First-principles data

Q: What does scalar-relativistic r2SCAN give for a pair of neutral Rb and In atoms in vacuum (for the lowest-energy unrestricted determinant found)?
A: The expectation value of S² (0.3 Å apart) is 2.02, the expectation value of S² (0.35 Å apart) is 2.02, the expectation value of S² (0.4 Å apart) is 2.00, the expectation value of S² (0.45 Å apart) is 6.01, the expectation value of S² (0.5 Å apart) is 6.01 and the expectation value of S² (0.6 Å apart) is 6.01.

Q: What does PBE0-D3(BJ)//ωB97X-D3(BJ) give for the gas-phase dissociative ionization e⁻ + HfMe(OMe) → HfMe + OCH3⁺ (rearranged) + 2 e⁻ (remark: not checked against measurements)?
A: The thermochemical threshold energy at 0 K is 12.34 eV.

Task: estimate the DFT (r2SCAN) result for an O atom (bonded to 1 In and 3 Zn at 1.94 to 2.14 Å) (the higher in coupling of 2 such) in indium zinc oxide (amorphous, 1 In per 2 Zn) (quenched, defect-free, sample ID 2) (remark: such values missed their lab check; a learned potential made the glass).
Answer: quadrupole coupling C_Q of ¹⁷O 3.16 MHz and field-gradient asymmetry η 0.75

Task: estimate the RPBE + defect scattering theory result for NbSi₂ (P6₂22, no. 180) (remark: not checked against measurements; this defect holds the excess only below a site fraction of about 7e-04 at 400 °C).
Answer: residual resistivity per at.% of excess Si (dilute limit, with Nb vacancy as the compensating defect) 111 μΩ cm

Q: What does DFT (r2SCAN) give for a Hf-for-Ga substitution in beta-Ga₂O₃ (charge +1, on the Ga site with 6 O at 1.94 to 2.07 Å, atom: O with 2 Ga at 1.86 to 1.99 Å and 1 Hf at 2.01 Å, 2.0 Å from the defect)?
A: The Bader charge of O (ground state) is -1.30 e and the change in the Bader charge of O (from the perfect crystal) is 0.00 e.

Task: estimate the RPBE//PBE0-D3(BJ) result for the gas-phase reaction AlH2(N(CH3)2) → AlH3 + CH3NCH2 (remark: the same calculation in ωB97M-V missed its lab check).
Answer: reaction enthalpy at 298 K 158.1 kJ/mol

Q: What does PBE0-D3(BJ)//ωB97X-D3(BJ) give for the ZnCl₂⁻ + CO channel of dissociative attachment to ZnCl₂(CO) in the gas phase (remark: not checked against measurements)?
A: The thermochemical threshold energy at 0 K is -0.96 eV.

Task: estimate the transition-state theory on ωB97M-V//r2SCAN+rVV10 result for H2 adsorbed on Si(100)-(2×1), with one H on each dimer atom, carrying the product of Mo(CO)6 → Mo(CO)5* + CO (1.18 nm² cell, gas at 10 Pa) (remark: not checked against measurements).
Answer: log10 of the equilibrium fractional coverage by the intact molecule, ignoring reactions (250 °C) -6.8

Task: estimate the r2SCAN on r2SCAN+rVV10 geometries result for a surface Si atom (bonded to 4 Ni and Si, and to N of the adsorbate; level with the adsorbate-free surface's top heavy atom) beside intact adsorbed HNMe2 on bare NiSi(010), in the setting Pnma, whose b is the shortest axis (coverage 0.89 per nm²) (remark: the thin slab distorts; the surface is metastable, as it has a lower form).
Answer: Bader charge of Si (ground state) 0.74 e and Bader charge of Si (with the core hole, counting its charge) -0.01 e

Q: What does hybrid DFT (HSE06) give for an Ag-for-In substitution in zinc-blende InP (q = -2)?
A: The on-site force constant of Ag (in any direction) is 4.4 eV/Å².

Task: estimate the PBEsol ΔSCF on r2SCAN+rVV10 geometries result for a surface Zn atom (bonded to 3 O, and to Cl of the adsorbate; 1.4 Å below the adsorbate-free surface's top heavy atom; one of 3 alike) beside reacted BCl3 (split into BCl (on O) and 2 × Cl (on Zn)) on hydroxylated wurtzite ZnO(0001), with 5.6 bridging OH per nm² (coverage 0.92 per nm²) (remark: its lab check passed, but had no case like this; the slab has an unscreened polarization field; the slab's own field lowers the top's lines by roughly 0.2 eV against the substrate's; other products may be lower).
Answer: core-level Zn 2p3/2 binding-energy shift (relative to the substrate's own line) 0.40 eV

Task: estimate the r2SCAN + Landauer transport result for the D022 Al3Nb(112) / 7.3 Cl atoms per nm² / D022 Al3Nb(112) junction (sequence given from the bottom, parallel close-packed rows, twinned leads) (remark: this method missed its lab check on sharp joins of pure metals; an idealized interface; sensitive to the cell, as the crystal has few channels).
Answer: specific resistance 31.3 fΩ m², mean electron reflection probability 75.9 % and Landauer conductance per area 0.02423 ×10¹⁵ S/m²

Task: estimate the PW6B95-D3(BJ)//ωB97X-D3(BJ) result for the product complex of the gas-phase protolysis MoH2Cp2 + N2H4 → MoH(NH2NH)Cp2 + H2 (singlet) (remark: not checked against measurements).
Answer: enthalpy at 298 K relative to the separated reactants 155.5 kJ/mol

Q: What does PBEsol at r2SCAN's lattice give for a N-on-O antisite defect in sinoite (Si₂N₂O) (Cs-symmetric defect, net charge -1)?
A: The mean distance from N to 2 Si neighbours (for the defect's N) is 1.627 Å.

Q: What does r2SCAN with HSE06 band edges give for B at an interstitial site in Si₂CN₄ (Aea2, no. 41) (remark: a lower state may be missing; a further charge may be stable)?
A: The highest stable charge is 3 e.

Task: estimate the r2SCAN+rVV10 result for rutile-structured TiO₂ with 1 magnesium substituted for titanium and 1 missing oxygen atom per 8 formula units (film orientation: (110), in-plane lattice: clamped to SnO₂, space group: P1, configuration: lowest in energy found) (remark: not checked against measurements; for one orientation of the dopants).
Answer: strain energy relative to the stress-free cell 182.6 meV per formula unit, mean in-plane stress (positive if tensile) 12.4 GPa, strain imposed on the film's plane through the basal lattice constant (positive if tensile) 3.23 % and strain imposed on the film's plane through lattice constant c (positive if tensile) 7.34 %